formula, symmetry, theory, E_coh [eV/atom], measured
RbLi2F3, Immm, AFQMC, 4.221, -
Na₂TlPO₄, No. 121, AFQMC, 4.500, -
Ca₂SeF₂, No. 139, AFQMC, 4.999, -
wurtzite BAs, -, AFQMC, 4.625, -
Sr₂ZnO₃, No. 71, AFQMC, 4.625, -
CsKH₂O₂, No. 1, AFQMC, 3.396, -
LiCa₂PSe, No. 123, AFQMC, 3.504, -
SiS₂, No. 137, AFQMC, 4.308, SiS2 (Ibam): cohesive energy 4.21 eV per atom (heats of formation)
Se2Br, C2/m, AFQMC, 2.212, -
CaF2, Fm-3m, AFQMC, 5.446, cohesive energy 372.6 kcal/mol
H4PF, P-43m, AFQMC, 2.796, -
SrH₂S₂, No. 164, AFQMC, 3.559, -
Ag₂BaSrSb₂, No. 115, AFQMC, 3.035, -
CaHOF, Pmn21, AFQMC, 4.788, -
BiSI, No. 156, AFQMC, 2.769, -
InAl₃P₃As, No. 156, AFQMC, 3.977, -
KLi₂PO₃S, No. 8, AFQMC, 4.539, -
K₃H₂Cl, No. 164, AFQMC, 2.352, -
RbH, P63/mmc, AFQMC, 1.802, RbH (Fm-3m): cohesive energy 1.82 eV per atom
H₃OI, No. 160, AFQMC, 2.927, -
MgS, No. 216, AFQMC, 3.984, MgS (Fm-3m): cohesive energy 185 kcal/mol (six-coordinate structure)
SrZnB₂O₅, No. 5, AFQMC, 5.849, -
CuCN, No. 183, AFQMC, 5.042, -
SiO2, P-3m1, AFQMC, 6.159, SiO2 (phase not stated): cohesive energy 445.8 kcal/mol (atomization enthalpy of polymeric solid)
AlSH, No. 1, AFQMC, 3.697, -
Li₆AsO₅I, No. 216, AFQMC, 4.164, -
CaMgC₄, No. 65, AFQMC, 5.520, -
BaCaO2, P4/mmm, AFQMC, 5.098, -
MgC₂, No. 12, AFQMC, 5.261, -
SeS₂, No. 1, AFQMC, 2.822, -
AlSiAs, No. 8, AFQMC, 4.128, -
Na2SrSiO4, I-42m, AFQMC, 5.160, -